| crystal | space group | case | functional | remark | result |
|---|---|---|---|---|---|
| Sr<sub>2</sub>Ag<sub>2</sub>NiO<sub>2</sub>Se<sub>2</sub> | I4/mmm, no. 139 | - | PBEsol | - | S-wave velocity of the polycrystalline material 2.231 km/s; Debye characteristic temperature from elastic data 286.6 K |
| strontium zirconium aluminum oxide (Sr<sub>3</sub>ZrAl<sub>2</sub>O<sub>9</sub>) | P-3m1, no. 164 | neutral vacancy on the Al sublattice (V<sub>Al</sub>), 45-atom cell, chemical potentials of the pure elements | MACE-MPA-0 (machine-learned potential) | - | defect formation enthalpy ΔH<sub>f</sub> 11.90 eV |
| barium ruthenium rhodium phosphide (BaRuRhP<sub>2</sub>) | I-4m2, no. 119 | (100) slab, 5.9-Å-thick slab | r2SCAN | - | N(E) within ~0.2 eV of E<sub>F</sub> 0.679 states/eV per atom |
| CuInTe<sub>2</sub> (copper indium telluride) | I-42d, no. 122 | Mo substituting for In (Mo<sub>In</sub>), substitution level 1/8 | HSE06 | - | energy of substitution 2.74 eV |
| ordered Hg<sub>0.25</sub>Zn<sub>0.75</sub>Se | P3m1, no. 156 | - | PBEsol | doubtful: the gap is so narrow that the bands may be inverted | electron band mass 0.04 m_0 |
| Au5Ag | P-62m | (10-10) surface, 17.2 Å film | r2SCAN | - | calculated electronic band gap 0.00 eV |
| V3Ag2 | Fmmm | - | r2SCAN | - | V/N 14.9 Å³ per atom |
| V-Cu-Ag compound V<sub>6</sub>CuAg<sub>3</sub> | Amm2, no. 38 | - | PET-OMat-S (machine-learned potential) | - | compression modulus 132 GPa |